First-principles data

* ZnGeN2 in No. 166: DFT-r2SCAN lattice constant a 2.957 angstrom, lattice parameter c 15.09 angstrom, ρ_calc 7.236 g/cm3, mean nearest-neighbour distance 2.078 angstrom, distance from germanium to the closest atom in its first coordination shell 2.031 angstrom, maximum first-shell Ge–neighbour separation r_max 2.031 angstrom
* MoN2 in No. 194, at 15 GPa: DFT-r2SCAN lattice constant a 2.867 angstrom, lattice parameter c 7.670 angstrom, ρ_calc 7.542 g/cm3, mean nearest-neighbour distance 1.599 angstrom, distance from nitrogen to the closest atom in its first coordination shell 1.366 angstrom, maximum first-shell N–neighbour separation r_max 1.366 angstrom
* chalcopyrite AlAgSe2: DFT-HSE06 lattice constant a 6.011 angstrom, lattice parameter c 10.98 angstrom, ρ_calc 4.901 g/cm3, mean nearest-neighbour distance 2.468 angstrom, average nearest-neighbor distance around Se (CN = 4) 2.537 angstrom; vs measured: a = 5.96, c = 10.74 Å (chalcopyrite), density 5.07 g/cm³ (chalcopyrite, X-ray)
* ReMoS3Te in No. 156: r²SCAN+D3(BJ) lattice constant a 3.199 angstrom, lattice parameter c 12.96 angstrom, ρ_calc 7.312 g/cm3, mean nearest-neighbour distance 2.451 angstrom
* NaAcPb2S4 in I4/mmm: DFT-r2SCAN lattice constant a 5.979 angstrom, lattice parameter c 12.01 angstrom, ρ_calc 6.131 g/cm3, mean nearest-neighbour distance 2.988 angstrom, average nearest-neighbor distance around S (CN = 6) 2.994 angstrom
* Sc3InAlN5 in Imm2: DFT-r2SCAN lattice constant a 3.145 angstrom, unit cell dimension b 4.493 angstrom, lattice parameter c 15.66 angstrom, ρ_calc 5.204 g/cm3, mean nearest-neighbour distance 2.170 angstrom
* AlGaBAs3 in No. 156, biaxial ε_∥ = -3%, (0001) plane: DFT-r2SCAN lattice constant a 3.694 angstrom, lattice parameter c 9.580 angstrom, ρ_calc 4.874 g/cm3, mean nearest-neighbour distance 2.241 angstrom, distance from arsenic to the closest atom in its first coordination shell 2.080 angstrom, maximum first-shell As–neighbour separation r_max 2.437 angstrom
* Al3IrHf3Si2 in No. 189: DFT-r2SCAN lattice constant a 6.550 angstrom, lattice parameter c 3.983 angstrom, ρ_calc 9.702 g/cm3, mean nearest-neighbour distance 2.623 angstrom
* SnGe4C in No. 119, biaxial ε_∥ = +0.75%, (001) plane: DFT-r2SCAN lattice constant a 3.875 angstrom, lattice parameter c 16.64 angstrom, ρ_calc 5.601 g/cm3, mean nearest-neighbour distance 2.331 angstrom, distance from carbon to the closest atom in its first coordination shell 2.198 angstrom, maximum first-shell C–neighbour separation r_max 2.198 angstrom
* beta-GaS: r²SCAN+D3(BJ) lattice constant a 3.577 angstrom, lattice parameter c 15.48 angstrom, ρ_calc 3.942 g/cm3, mean nearest-neighbour distance 2.326 angstrom, distance from gallium to the closest atom in its first coordination shell 2.326 angstrom, maximum first-shell Ga–neighbour separation r_max 2.433 angstrom; vs measured: a = 3.585 Å (GaS type), density 3.86 g/cm³ (298 K)
* Co2MoNb2Ta in No. 42: DFT-r2SCAN lattice constant a 4.922 angstrom, unit cell dimension b 8.561 angstrom, lattice parameter c 8.522 angstrom, ρ_calc 10.74 g/cm3, mean nearest-neighbour distance 2.541 angstrom
* Si5C3 in No. 121, uniaxially strained by -1.5% along [001]: DFT-r2SCAN lattice constant a 4.664 angstrom, lattice parameter c 9.070 angstrom, ρ_calc 2.970 g/cm3, mean nearest-neighbour distance 1.958 angstrom, distance from carbon to the closest atom in its first coordination shell 1.906 angstrom, maximum first-shell C–neighbour separation r_max 1.958 angstrom
* Ni2RuFeY4 in No. 139: DFT-r2SCAN lattice constant a 4.789 angstrom, lattice parameter c 13.31 angstrom, ρ_calc 6.853 g/cm3, mean nearest-neighbour distance 2.906 angstrom, distance from iron to the closest atom in its first coordination shell 2.905 angstrom, maximum first-shell Fe–neighbour separation r_max 2.905 angstrom
* CuCoRhTa in No. 216: DFT-r2SCAN lattice constant a 5.961 angstrom, ρ_calc 12.74 g/cm3, mean nearest-neighbour distance 2.581 angstrom
* FeLaC in No. 129: DFT-r2SCAN lattice constant a 3.440 angstrom, lattice parameter c 8.709 angstrom, ρ_calc 6.665 g/cm3, mean nearest-neighbour distance 2.261 angstrom, average nearest-neighbor distance around La (CN = 13) 3.129 angstrom
* chalcopyrite InCuS2, biaxial ε_∥ = +2%, (001) plane: DFT-HSE06 lattice constant a 5.662 angstrom, lattice parameter c 10.90 angstrom, ρ_calc 4.609 g/cm3, mean nearest-neighbour distance 2.392 angstrom, distance from copper to the closest atom in its first coordination shell 2.361 angstrom, maximum first-shell Cu–neighbour separation r_max 2.361 angstrom; vs measured: unstrained InCuS2 (chalcopyrite, I-42d): density 4.71 g/cm³; unstrained InCuS2 (tetragonal, I-42d): a = 5.517, c = 11.122 Å